PBE predicts that WC-type tantalum(III) nitride (under an applied pressure of 12 GPa) has a density of states within about 0.2 eV of the Fermi level of 0.033 states/eV per atom.

r2SCAN gives HfZrCO (space group P4/mmm) a density of states within about 0.2 eV of the Fermi level of 0.347 states/eV per atom, a mean Fermi velocity of 7.791 10⁵ m/s, a shear modulus (Hill average) of 135.0 GPa, a Young's modulus (Hill average) of 340.6 GPa, an elastic constant C11 of 386.1 GPa and an elastic constant C12 of 221.0 GPa.